First-principles data

[ωB97M-V//r2SCAN+rVV10] EtSH adsorbed on bare β-Si3N4(10-10), coverage 0.76 per nm², intact (remark: not checked against measurements): adsorption energy (negative if bound) = -1.81 eV